Simulation summary

- a single Ni adatom at a close-packed step of Au(100): transition-state theory on r2SCAN+rVV10 (remark: this method missed its lab check on barriers) rate per path of hopping along the step's foot (25 °C) 330 s⁻¹, rate per path of hopping along the step's foot (100 °C) 37000 s⁻¹, rate per path of hopping along the step's foot (250 °C) 8.1e+06 s⁻¹, rate per path of hopping along the step's foot (400 °C) 1.6e+08 s⁻¹
- single adatom of Ag at a step of type A (square microfacet) on Cu(111): transition-state theory on RPBE with r2SCAN+rVV10's prefactor (remark: the same calculation in r2SCAN+rVV10 missed its lab check on barriers) rate per path of hopping along the step's foot (25 °C) 3.5e+09 s⁻¹, rate per path of hopping along the step's foot (100 °C) 1.3e+10 s⁻¹, rate per path of hopping along the step's foot (250 °C) 5.8e+10 s⁻¹